DFT results

* wurtzite gallium nitride (P63mc, hexagonal), B_Ga–Mn_Ga complex, charge 0, C1 symmetry, local vibrational mode: the 9th highest of 9, in a phonon gap: r2SCAN meta-GGA (remark: its lab check passed, but had no case like this) ¹¹B→¹⁰B isotope shift of the harmonic frequency for the defect's B atom 2.0 cm-1